First-principles data

Crystal & Space group & System & Method & Remark & Result \\
\hline
GaGeO3 & P-31m & - & PBEsol & - & heat of formation -1.71 eV per atom \\
Ti$_3$Mo$_2$ & No. 139 & - & HSE06 & without LO-TO splitting & ω$_{max}$(Γ) 303 cm⁻¹ \\
Sc$_2$Se$_3$ & No. 12 & - & r²SCANh & - & atomic volume 24.3 Å3/atom \\
NbIrZn & No. 63 & - & PBEsol+DMFT & - & largest local d moment surviving at long times in the paramagnet 0.102 Bohr magnetons; largest instantaneous d-electron local moment 1.717 Bohr magnetons; m*/m$_{band}$ 1.065 \\
hcp Mg & - & -2.4% uniaxial strain along [11-20] & MS-B86bl & - & D(E) averaged from about 0.2 eV below to about 0.2 eV above E$_F$ 0.384 states/eV per atom; average Fermi velocity 9.194 10⁵ m/s; intraband plasma frequency ω$_p$ (isotropic average) 7.142 eV; orientation-averaged ρλ product 10.98 10⁻¹⁶ Ω m²; strain energy 2.717 meV atom⁻¹; σ (uniaxial, tension positive) -1.371 GPa \\
GaAlPSb & No. 160 & - & HSE06 & - & theoretical E$_g$ (direct) 1.063 eV; hole conductivity effective mass (directional harmonic mean) 0.173 m_e \\
BaZnGeSi$_2$ & No. 119 & - & HSE06 & - & theoretical E$_{gap}$ 0.00 eV \\
CuSnBiTe & No. 160 & - & HSE06 & - & lowest optical-branch frequency at the BZ center (negative for an imaginary mode) 30.42 cm⁻¹ \\
ThCr2Si2-type GdIr$_2$Si$_2$ & - & +2% biaxial strain in the (001) plane, other dimensions held & HSE06 & - & D(E) averaged from about 0.4 eV below to about 0.4 eV above E$_F$ 0.246 states/eV per atom; largest local spin magnetic moment μ$_{spin}$ 7.141 Bohr magnetons; strain energy 19.14 meV atom⁻¹; ⟨σ$_∥$⟩ (tension positive) 8.874 GPa \\
GaAl$_4$P$_2$As$_3$ & No. 44 & - & PET-MAD-S 1.6 (machine-learned potential) & without LO-TO splitting & ω$_{max}$(Γ) 452 cm⁻¹ \\
TiV$_4$W & No. 216 & +2% biaxial strain in the (001) plane & SevenNet-l3i5 (machine-learned potential) & - & strain energy 7.344 meV atom⁻¹; ⟨σ$_∥$⟩ (tension positive) 3.939 GPa \\
L12 Fe$_3$Ga & No. 221 & -2% biaxial strain in the (001) plane & r²SCAN & - & total magnetic moment per atom 1.82 Bohr magnetons per atom \\
BaPdCuSi & No. 160 & - & PET-MAD-S 1.6 (machine-learned potential) & - & bulk modulus B$_0$ 62 GPa \\
LaPt$_4$Zn & No. 216 & - & PET-OMAD-S (machine-learned potential) & - & heat of formation -0.69 eV per atom \\
Ti$_4$IrRh & No. 123 & - & HISS & - & D(E) averaged from about 0.2 eV below to about 0.2 eV above E$_F$ 0.305 states/eV per atom \\
BaCaAu$_2$Sb$_2$ & No. 164 & - & PBEsol & - & second-order elastic constant C$_{44}$ 26.84 GPa; ν$_H$ 0.266; longitudinal wave velocity of the polycrystalline aggregate 3.373 km s⁻¹; speed of sound (shear waves, polycrystal) 1.904 km s⁻¹; Debye temperature from elastic constants 210.1 K \\